DFT results

crystal & space group & case & method & remark & result \\
\hline
monoclinic Hf2 S3 Se1 & Pm, monoclinic & freestanding sheet, 1L nanosheet & MGGAC & - & hole conductivity effective mass (directional harmonic mean) 0.274 m₀ \\
trigonal Al2 Au2 La1 Zn1(11$\bar{2}$0) slab & P$\bar{3}$m1, trigonal & thickness t = 8.8 Å & hybrid DFT (HSE06) & doubtful & DOS within ~0.2 eV of E$_F$ 0.451 states/eV per atom \\